DFT results

* praseodymium gold antimonide (Pr2Au3Sb) (space group Pmm2): r2SCAN, for the best-conducting or the mean polarisation (remark: above a zero of ε1 at 1.63 eV that is too damped to count) lowest plasmon excitation energy (polarization-averaged or polarized along the best-conducting direction) 12.25 eV
* ScAl2CON (space group P3m1): rev-vdW-DF2 heat of formation -1.6 eV/atom
* tetragonal chalcocite (copper(I) sulfide): Boltzmann equation in r2SCAN r2SCAN BTE coherent share of κ_lat at 300 K 20.53 %, κph anisotropy ratio (max/min, 300 K, r2SCAN-BTE) 1.32, smallest principal value of the lattice thermal conductivity tensor at 300 K from the Boltzmann transport equation with r²SCAN 0.90 W m⁻¹ K⁻¹, r2SCAN Boltzmann-equation mean phonon linewidth relative to frequency at 300 K 6.32 %, κl,avg (300 K, phonon BTE, r2SCAN) 1.09 W m⁻¹ K⁻¹ [measured: Cu2S (phase not stated): thermal conductivity 0.00418 W/(cm K) (293.2 K)]
* rubidium aluminate (space group Fd-3m): r2SCAN+rVV10 volumetric mass density 3.74 g/cm³, ΔE vs. competing phases 27 meV atom⁻¹, E_coh 5.38 eV/atom
* copper indium gallium selenide (Cu2InGaSe4) (space group I-4): DFT-HSE06 theoretical lowest direct bandgap 1.08 eV
* Sc6FeTe2 (space group P-62m): DFT-r2SCAN shear modulus G 42 GPa, elastic modulus 106 GPa
* Al2Se5 (space group C2/m): rev-vdW-DF2 theoretical monolayer Eg,dir − Eg 0.10 eV, isolated-layer ionization energy IE (work function if metallic) 5.64 eV, vacuum level offset ΔE_vac between the two sides of an isolated layer 0.00 eV, theoretical ΔEg (free-standing 1L − bulk) 0.34 eV, isolated-layer net areal moment density m/A 0 μB per nm²
* Al2SbAs (space group I-42d): r2SCAN's bands fitted to HSE06's (with spin-orbit coupling) Eg used (HSE06+SOC) 1.68 eV
* CuPt-ordered Ga2AsP, temperature: 300: Boltzmann equation in PBEsol PBEsol-BTE ⟨κ_lat⟩ at 300 K 36.16 W m⁻¹ K⁻¹, lattice thermal conductivity along the least conductive direction at 300 K (BTE, PBEsol) 33.80 W m⁻¹ K⁻¹, κL,max/κL,min at 300 K from the PBEsol phonon BTE 1.10, average fractional linewidth Γ/ω at T = 300 K from the phonon BTE with PBEsol force constants 0.67 %, κC/(κP + κC) at T = 300 K (PBEsol phonon BTE) 0.23 % [measured: GaP0.5As0.5 (alloy, F-43m): thermal conductivity 0.14 W/(cm K) (polycrystal, 273 K, Te-, Se- or Si-doped, n = 2-4e18 cm-3)]
* indium selenide (InSe2) (space group P2_1/c): perturbation theory (r2SCAN) ε∞ (AMSET input) 9.4
* double perovskite Ca2AlTaO6: DFT-HSE06 theoretical lowest direct bandgap 5.96 eV
* Ga4SiSb2Te (space group I-42m): r2SCAN+rVV10 B0 57 GPa
* BaPdGe2 (space group Pmmn): DFT-r2SCAN ratio of the second-largest to the largest principal plasma energy 0.89, planar-surface αs 53 %, daylight transmittance at a film thickness of 10 nm 37 %, plasmonic figure of merit −ε′/ε″ at 633 nm 0.00, reflectance at 633 nm 42 %, reflectivity difference ΔR between polarisations at λ = 633 nm 7 points
* holmium stannate pyrochlore: r2SCANh (remark: 4f levels left out) theoretical lowest direct bandgap 4.51 eV
* (001) Y2SiTe surface (space group I4_1/amd): r2SCAN+rVV10 work function φ 4.0 eV
* Zn2SnSiP4 (space group I-4): DFT-r2SCAN atomic volume 21 A^3/atom
* (011) MnP-type nickel germanide surface, nonmagnetic calculation: r2SCAN+rVV10 work function φ 4.8 eV
* (011) Na2MnGeO4 surface (space group Pc): r2SCAN+U (remark: may be polar) surface energy γ 0.8 J m⁻²
* iron vanadium molybdenum oxide (FeVMoO7) (space group P-1): Boltzmann equation in r2SCAN+U off-diagonal share of the phonon thermal conductivity at 300 K in an r2SCAN+U BTE calculation 36.00 %, mean phonon Γ/ω at 300 K (r2SCAN+U BTE) 5.80 %
* yttrium copper gallium germanide (Y2CuGaGe2) (space group Pmm2): r2SCAN with spin-orbit coupling r2SCAN mean spin splitting at EF 8 meV
* strontium gallium arsenide (Sr3Ga2As4) (space group C2/c): r2SCAN+rVV10 max. principal κL (300 K, BTE, r2SCAN) 2.00 W m⁻¹ K⁻¹
* ZrGe2O6 (space group P4_2/mnm): DFT-HSE06 theoretical lowest direct bandgap 4.45 eV, theoretical Eg (with SOC) 4.45 eV
* rubidium hafnium selenide (RbHf2Se6) (space group Immm), wavelength: 633, thickness: 10: r2SCAN+rVV10 lowest plasma energy ħω_p over all polarisations 0.06 eV, ratio of the second-largest to the largest principal plasma energy 0.05, reflectance at 633 nm 40 %, plasmonic figure of merit −ε′/ε″ at 633 nm 0.00, CIE 1976 lightness (L*) 67, color coordinate a* -1
* hafnium nitride (Hf4N3) (space group R3m): DFT-r2SCAN volumetric mass density 13.55 g/cm³, ΔE vs. competing phases 53 meV atom⁻¹, E_coh 7.33 eV/atom, density of states at the Fermi energy 0.38 per eV per atom
* spinel cobalt manganite: DFT-r2SCAN atomic volume 11 A^3/atom
* CuMgP2O7 (space group P-1): r2SCAN+U largest atom-resolved magnetic moment 0.75 μ_B, spontaneous magnetization 0.00 T, energy gain of the FM state over the most stable alternative spin configuration -6 meV per magnetic atom
* Ag-Al compound AgAl8 (space group P-3m1): DFT-r2SCAN volumetric mass density 3.72 g/cm³, ΔE vs. competing phases 5 meV atom⁻¹, E_coh 3.52 eV/atom, density of states at the Fermi energy 0.31 per eV per atom
* Hf-Pd-Zn compound Hf2Pd3Zn (space group P4mm): DFT-r2SCAN atomic volume 17 A^3/atom
* Y-Tc-Os compound Y2Tc3Os (space group P6_3/mmc): DFT-r2SCAN B0 188 GPa
* SrNiGe2 (space group Cmcm): DFT-r2SCAN atomic volume 20 A^3/atom
* scandium chromium carbide (ScCrC2) (space group Pmmn): DFT-r2SCAN atomic volume 10 A^3/atom
* scandium vanadium oxide (ScV2O6) (space group P2_1): r2SCAN+U B0 158 GPa